Computed values

famatinite Cu3SbS4 [I-42m], uniaxial strain ε = -0.8% along [110] by LDA → near-Fermi-level density of states (DOS, window half-width ≈ 0.2 eV) 0.174 states/eV per atom
trigonal PtCu5Al4 [P3m1], under biaxial strain of -3.6% in the (0001) plane, other dimensions fixed by r²SCAN+D3(BJ)-ATM+SOC → near-Fermi-level density of states (DOS, window half-width ≈ 0.2 eV) 0.284 states/eV per atom
cubic In2Ge [Fm-3m] by PBEsol (remark: doubtful) → near-Fermi-level density of states (DOS, window half-width ≈ 0.2 eV) 0.235 states/eV per atom
tetragonal LaNiAs2 [P4/nmm], under biaxial strain of +1% in the (001) plane by optB88-vdW → near-Fermi-level density of states (DOS, window half-width ≈ 0.2 eV) 0.707 states/eV per atom
monoclinic SrBa2YTe4 [P2/m] by r2SCAN → near-Fermi-level density of states (DOS, window half-width ≈ 0.2 eV) 0.308 states/eV per atom, G_H 22.78 GPa, polycrystalline Young's modulus (Hill) 57.20 GPa, ν (Hill average) 0.255, v_L (polycrystal) 3.622 km/s, shear sound speed (polycrystalline) 2.076 km/s
orthorhombic Nb2W2CN2 [Imm2], in the unit cell of Nb2Cr2CN2 by HSE06 → near-Fermi-level density of states (DOS, window half-width ≈ 0.2 eV) 0.254 states/eV per atom
tetragonal MnRh2In [P4/mmm], under biaxial strain of +2% in the (001) plane, other dimensions fixed by optB86b-vdW → near-Fermi-level density of states (DOS, window half-width ≈ 0.2 eV) 0.741 states/eV per atom, average electron speed at the Fermi level 2.300 10⁵ m/s, spin polarisation near the Fermi level 66.43 %, largest on-site spin moment 3.619 μB, E_strain 13.28 meV/atom, average in-plane normal stress (+ tensile, − compressive) 6.721 GPa
hexagonal LaNiAl [P-62m], under biaxial strain of +2.4% in the (0001) plane, other dimensions fixed by PBEsol → near-Fermi-level density of states (DOS, window half-width ≈ 0.2 eV) 0.760 states/eV per atom, E_strain 10.53 meV/atom, average in-plane normal stress (+ tensile, − compressive) 3.451 GPa
monoclinic Hg2Cu2S3Te [Cm] by r2SCAN → near-Fermi-level density of states (DOS, window half-width ≈ 0.2 eV) 0.527 states/eV per atom
FeCuSi [P63/mmc] by mBEEF (remark: not the ground state) → near-Fermi-level density of states (DOS, window half-width ≈ 0.2 eV) 0.696 states/eV per atom, spin polarisation near the Fermi level -55.43 %, largest on-site spin moment 1.987 μB
hexagonal Hf2Ti2Al3 [P6/mmm], uniaxial strain ε = -1.5% along [1-100] by SCAN+rVV10 → near-Fermi-level density of states (DOS, window half-width ≈ 0.2 eV) 0.479 states/eV per atom, E_strain 2.971 meV/atom, uniaxial normal stress (compression negative) -3.688 GPa
trigonal BaSi2 [P-3m1], uniaxial strain ε = +0.8% along [11-20] by AM05 → near-Fermi-level density of states (DOS, window half-width ≈ 0.2 eV) 0.338 states/eV per atom, average electron speed at the Fermi level 5.711 10⁵ m/s